DFT results

formula & symmetry & case & method & result & experiment \\
\hline
Ac2O2BrCl & P4mm & Se substituting for Cl, 1 in 4 & DFT-r2SCAN & a 4.281 Å; c lattice constant 7.496 Å; avg. dopant–NN distance (18 neighbors) 3.665 Å; change in cell volume per atom 1.377 % & - \\
cubic AlP & - & - & DFT-PBEsol & a 5.471 Å; ρ$_{calc}$ 2.350 g/cm³; mean nearest-neighbour (NN) spacing 2.369 Å; average distance from Al to its 4 nearest neighbors 2.369 Å & a = 5.46 Å (cubic), density = 2.424 g/cm³ (zincblende, calculated from unit cell) \\